Calculated properties

A neutral Hf-site vacancy (V<sub>Hf</sub>) (site 2 of 4) in NbHf<sub>4</sub>C<sub>2</sub>N<sub>3</sub> (Cm, monoclinic) (30-site supercell, all Δμ = 0 relative to the elemental phases) was studied in r²SCAN, where its formation energy equals 3.65 eV.
A (1 1 0) slab of CuAg<sub>4</sub>La<sub>5</sub> (P4/mmm, tetragonal) (film thickness 10.4 Å) was studied in GGA-PBEsol, where its WF equals 2.85 eV.